aqueous conversion of [MoO3(C2H3O2)(H2O)]⁻ (octahedral, singlet, ligand bound by 2 carboxyl O) to [MoO2(C2H3O2)(OH)2(H2O)]⁻ (octahedral, singlet, ligand bound by 1 carboxyl O), balanced by liquid water; ligand, in any protonation state: acetate
functional: ωB97M-V/SMD//B3LYP-D4 with 12 explicit outer waters and a learned potential's vibrations
remark: not checked against measurements; unsure by about 10 kJ/mol
standard Gibbs free energy change at 25 °C: 32.0 kJ mol⁻¹

In-Ga-O in the amorphous phase (In:Ga at. ratio 2:1), O atom (neighbours Ga at 1.90 Å (which has 5 O), Ga at 1.99 Å (4 O), In at 2.13 Å (6 O), In at 2.43 Å (6 O); 2.79 Å from the defect) at an O vacancy (charge +2; the missing O was bonded to 1 In and 2 Ga; nearest metals Ga at 2.3 Å, Ga at 2.4 Å, In at 2.4 Å, Ga at 3.1 Å and Ga at 3.1 Å)
functional: r2SCAN ΔSCF
remark: not checked against measurements; a learned potential made the glass; the structure isn't a minimum in HSE06; includes a lasting rearrangement of the glass; without the cell's charged background, about 0.2 eV higher per unit of positive charge
O 1s core-level shift (CLS) from the mean O binding energy in the pristine film: 0.56 eV

otherwise adsorbate-free Si(001) 2×1 surface with one C atom in the subsurface directly under the adsorption site, reaction BH2* → BH* + H* (decomposition of an adsorbed fragment; the group's H moves to a surface Si atom that is three or more bonds from its site, and its B atom bonds to a surface Si atom that is two bonds from its site) at the two atoms of one dimer (Si-BH2 and Si-H), 2.36 nm² simulation cell
functional: r2SCAN+rVV10
remark: the surface rearranged as it relaxed
transition-state interatomic distance of the H–Si bond made in the reaction: 1.80 Å
transition-state interatomic distance of the B–Si bond made in the reaction: 2.02 Å
TS bond length of the B–H bond that is cleaved: 1.42 Å
lower bound on the magnitude of the imaginary frequency at the transition state: 192 cm-1

gas-phase reaction SbH2(NHMe) → SbH3 + HN=CH2
functional: transition-state theory on ωB97M(2)//PBE0-D3(BJ)
remark: not checked against measurements
log10 of the high-pressure-limit rate constant in s⁻¹ at 200 °C: -21.5
log10 of the high-pressure-limit rate constant in s⁻¹ at 300 °C: -15.4
log10 of the high-pressure-limit rate constant in s⁻¹ at 400 °C: -11.2

gaseous Mo(EtCp)2H⁺, triplet, cation of: bis(ethylcyclopentadienyl)hydridomolybdenum
functional: ωB97X-D3(BJ)
remark: a ground state's spin is unsure
smallest molybdenum–carbon internuclear separation (central atom to ligand): 2.294 Å
maximum centre-to-ligand Mo–C distance: 2.332 Å
molybdenum–hydrogen distance (centre to ligand): 1.676 Å
EtCp-Mo-EtCp angle: 156 degrees
EtCp-Mo-H angle: 102 degrees

TaH4⁻ formation by electron attachment to gas-phase TaH5 with loss of a neutral hydrogen atom
functional: r2SCAN-D4//ωB97X-D3(BJ)
remark: not checked against measurements
0 K thermochemical limit for the reaction: 1.33 eV

monoclinic HfO2, interstitial molybdenum atom (Mo_i), charge -1, spin 1/2, about C1 symmetry, nucleus: Mo with 5 O at 2.12 to 2.36 Å and 3 Hf at 2.53 to 2.82 Å, part of the defect and with the most spin
functional: HSE06
remark: not checked against measurements
CQ(⁹⁵Mo): 4.56 MHz
nuclear quadrupole coupling asymmetry η: 0.49

CNH2(ads) → CNH(ads) + H(ads) on the Mo(321) surface
functional: optB88-vdW//rev-vdW-DF2
remark: not checked against measurements
energy of reaction with all species adsorbed separately: -0.74 eV

monoclinic Ga2O3, tungsten substituting for gallium (W_Ga), octahedral Ga site, +3 charge state, free-carrier scattering neglected, defect concentration 1×10²⁰ cm⁻³
functional: HSE06 (partly with r2SCAN force constants) + T-matrix and Boltzmann transport
remark: the same calculation in r2SCAN missed its lab check on dopants that give free carriers; the change in the bonds probably reaches beyond the atoms calculated
mode-averaged phonon scattering rate at 1.5 THz due solely to defect-induced mass disorder: 1.7 ns⁻¹
mode-averaged phonon scattering rate at 2 THz due solely to defect-induced mass disorder: 9.9 ns⁻¹
mode-averaged phonon scattering rate at 3 THz due solely to defect-induced mass disorder: 89 ns⁻¹
mode-averaged phonon scattering rate at 4 THz due solely to defect-induced mass disorder: 55 ns⁻¹
mode-averaged phonon scattering rate at 6 THz due solely to defect-induced mass disorder: 27 ns⁻¹

melt-quenched amorphous InGaZnO4 (quench rate 270 K/ps), O atom (bonded to 1 In, 1 Ga and 1 Zn; 3.64 Å from the defect) at interstitial H (charge -1; as a hydroxyl; nearest metals Ga at 2.4 Å, In at 2.6 Å, In at 2.6 Å, Zn at 3.0 Å and Ga at 3.2 Å)
functional: HSE06 on r2SCAN geometries
remark: such values missed their lab check; a learned potential made the glass; it may ionize in a larger cell; metals trap two of the electrons, and in HSE06 such forms are almost never as stable as charge +1; includes a lasting rearrangement of the glass; the sign means little, as η is near 1
C_Q(¹⁷O): -4.05 MHz

gas-phase reaction e + NI3 → NI2 + I⁺ + 2e
functional: CCSD(T)//ωB97X-D3(BJ)
remark: not checked against measurements
0 K thermochemical limit for the reaction: 11.23 eV

amorphous In-Ga-Zn-O (In:Ga:Zn = 2:3:1), O atom (neighbours Ga at 1.81 Å (which has 4 O), Ga at 1.83 Å (4 O), In at 2.41 Å (5 O); 3.91 Å from the defect) at an O vacancy holding two H (charge 0; as two H on metals; the missing O was bonded to 2 In, 1 Ga and 1 Zn; nearest metals In at 1.8 Å, Ga at 2.1 Å, Zn at 2.4 Å, In at 2.4 Å and In at 3.4 Å)
functional: LAK on r2SCAN geometries
remark: such values missed their lab check; a learned potential made the glass
C_Q(¹⁷O): 4.43 MHz
asymmetry parameter of the nuclear quadrupole interaction: 0.65

adsorbed WF2 on W(110)
functional: rev-vdW-DF2
remark: this method missed its lab check
formation energy with W(s), HF(g) and H2(g) as reference states: -1.94 eV

pristine p(2×2)-reconstructed Si(100) with buckled dimers, C atom (in C9H17HfN2; bonded to 3 H and N; one of 4 alike) of the adsorbed product of the step HfCp(NMe2)3 → Hf(C5H5)(NMe2)2* + NMe2*, at a coverage of 0.85/nm²
functional: r2SCAN on r2SCAN+rVV10 geometries
remark: the product may have lower forms
ground-state QTAIM charge of C: 0.30 e
q_Bader(C) with the core hole (hole charge included): -0.80 e
number of electrons gained by the adsorbate on core-hole formation from Bader analysis, which overestimates the charge transfer: 0.19
max–min spread in initial-state C 1s chemical shifts among like atoms: 0.29 eV

amorphous In-Ga-Zn oxide (In:Ga:Zn = 1:1:4), O atom (bonded to 1 Ga and 3 Zn; 3.87 Å from the defect) at interstitial H (charge -1; as H on metal; nearest metals Zn at 1.6 Å, Zn at 1.7 Å, Zn at 2.9 Å, Ga at 3.2 Å and In at 3.5 Å)
functional: r²SCAN
remark: such values missed their lab check; a learned potential made the glass; usually not the lowest form at this charge; includes a lasting rearrangement of the glass
C_Q(¹⁷O): -2.34 MHz
asymmetry parameter of the nuclear quadrupole interaction: 0.60

gaseous Si(SiH3)Cl2⁻, singlet, anion of: dichloro(silyl)silicon
functional: ωB97X-D3(BJ)
zero-point energy: 0.748 eV
min. harmonic vib. freq.: 102 cm-1
highest harmonic frequency: 2171 cm-1